Computed values

With HISS, we obtain for the point defect Au_i in c-Si (N↑ − N↓ equivalent to 0 μB at q = +1 and 1 μB at q = 0) (remark: one charge is never the lowest (negative U); one vibration describes it poorly; from an extrapolated curve; such barriers missed their lab check, and real ones can be far lower) a classical capture barrier from the configuration-coordinate curves (electron capture at charge +1) of 0.00 eV and a Marcus capture barrier (electron capture at charge +1) of 0.00 eV.
With r2SCAN + a Boltzmann size-effect model, we obtain for C14 Os2Sc ((10-11) single crystal, in-plane transport perpendicular to [-12-10], fully diffuse surface scattering (p = 0)) (remark: not checked against measurements; its bulk resistivity comes from a calculation that missed its lab check; the mean free path is too short for Boltzmann transport to be reliable) a square-wire resistivity at 295 K (5 nm wide) of 67.2 μΩ cm, a square-wire resistivity at 295 K (10 nm wide) of 58.8 μΩ cm and a square-wire resistivity at 295 K (20 nm wide) of 54.8 μΩ cm.
Calculations on one Kr atom in amorphous SiO2 of ordinary density, built by bond switching (at one cell's bottleneck, in a ring of 7 Si and 7 O atoms, centred 2.27 Å from the nearest atom of the undisturbed glass, closest contact Kr to O 2.65 Å) with r2SCAN+rVV10 (remark: the glass is a bond-switching model) yield a length of the hop over the barrier of 5.3 Å, a largest net move of an atom of the glass in the hop over the barrier of 0.4 Å, a barrier of that single hop from its shallower side (at coarser settings) of 1.04 eV and a barrier of that single hop from its deeper side (at coarser settings) of 1.66 eV.
Calculations on the isolated neutral B–Bi diatomic system (lowest-lying state found, central collision (b = 0), energy in the centre-of-mass frame) with scalar-relativistic PBE0 (remark: not checked against measurements; lacks spin-orbit coupling, which matters here) yield a distance of closest approach (at 1 eV) of 1.646 Å, a distance of closest approach (at 3 eV) of 1.550 Å, a distance of closest approach (at 10 eV) of 1.373 Å, a distance of closest approach (at 30 eV) of 1.150 Å and a distance of closest approach (at 100 eV) of 0.881 Å.
With ωB97M-V/C-PCM//B3LYP-D4, we obtain for the aqueous cleavage of the Si-Si bond of Si(OH)3-SiH3 (a cluster model of silicon) by NH3 (3 further explicit waters, etchant at 1 mol/L, associative path) (remark: this method missed its lab check) a Gibbs energy barrier at 25 °C (largest rise from the reactants or any minimum reached first) of 96.7 kJ/mol and a log10 of the Eyring rate per bond in s⁻¹ (25 °C, 1 mol/L of etchant) of -4.2.
Calculations on gaseous ReH2⁺ (quintet, cation of: rhenium dihydride) with B2GP-PLYP-D3(BJ)//ωB97X-D3(BJ) yield an electronic energy of the septet relative to the quintet of 0.33 eV.
With B2GP-PLYP-D3(BJ)//ωB97X-D3(BJ), we obtain for the gas-phase dissociative ionization e⁻ + AlF3(SMe2) → AlF3 + Me2S⁺ + 2 e⁻ (remark: not checked against measurements) a thermochemical threshold energy at 0 K of 9.82 eV.
With HSE06 ΔSCF on r2SCAN+rVV10 geometries, we obtain for a C atom (in C10H24MoN3; bonded to N and 3 C; C-N 1.44 Å, C-C 1.53 to 1.54 Å) of the adsorbed product of the step O-H* + Mo(NtBu)2(NMe2)2 → O-Mo(NtBu)2(NMe2)* + HNMe2 on monoclinic HfO2(-111) hydroxylated to 2.3 bridged and 2.3 terminal OH groups/nm² (adsorbate coverage of 0.76 per nm²) (remark: its lab check passed, but had no case like this; the product may have lower forms) a core-level C 1s binding energy (from the vacuum level of the adsorbate-free surface, calibrated to one measured line) of 291.48 eV.
With B3LYP-D4/C-PCM, we obtain for the second transition state in the aqueous cleavage of the Ge-Ge bond of Ge(SiH3)2(OH)-GeH3 (a cluster model of SiGe) by water (3 further explicit waters, in pure water, associative path; at this point: Ge-Ge breaks) a Ge-Ge distance (bond to the leaving group) of 3.753 Å and a magnitude of the imaginary frequency of 40 cm-1.
Calculations on a shorted capacitor of tetragonal (P4mm) KNbO3 (001) between Pt(001) electrodes (17 cation planes thick, ending in NbO2, fcc Pt strained to fit the film, abrupt single-domain model) with r2SCAN+rVV10 (remark: not checked against measurements; carriers spilled into the film in r2SCAN+rVV10, so barriers and fields reflect a pinned band edge, not the interface) yield an out-of-plane zero-field polarization of the structure in the film's middle of 30.1 μC/cm².
Calculations on an In atom (with a share of the trapped electrons; neighbours O at 2.09, 2.26 and 2.32 Å; nearest metal Zn at 2.60 Å; 3.84 Å from the defect) at interstitial H (charge -1; as a hydroxyl; nearest metals Ga at 2.4 Å, Zn at 2.5 Å, In at 2.6 Å, Zn at 2.7 Å and Ga at 3.1 Å) in a-InGaZnO (In:Ga:Zn = 2:1:1) with LAK on r2SCAN geometries (remark: such values missed their lab check, which had only other elements; a learned potential made the glass; metals trap two of the electrons, and in HSE06 such forms are almost never as stable as charge +1; includes a lasting rearrangement of the glass) yield a quadrupole coupling C_Q of ¹¹⁵In of -446 MHz and a field-gradient asymmetry η of 0.16.
With r2SCAN with semicore states, we obtain for an In atom (bonded to 5 O at 2.03 to 2.29 Å) in a-InGaZnO (In:Ga:Zn = 10:1:1) (quenched structure 2, no defects) (remark: such values missed their lab check, which had only other elements; a learned potential made the glass) a quadrupole coupling C_Q of ¹¹⁵In of 234 MHz.